DFT results

At the r2SCAN shifted to the HSE06 gap level, CsNaZn₂P₂ (No. 164) shows a zero-frequency electronic refractive index of 2.72, an optical dielectric constant of 7.40, an index of refraction at 589 nm of 3.22, an optical birefringence (λ → ∞) of 0.465, a birefringence at 589 nm of 0.755 and a lowest photon energy with direct absorption coefficient α_dir ≥ 1 μm⁻¹ of 1.72 eV.
At the r2SCAN+U level, Ra₂MnPuO₆ (No. 225) shows a distance to the convex hull of 51 meV/atom and a density ρ of 9.56 g/cm3.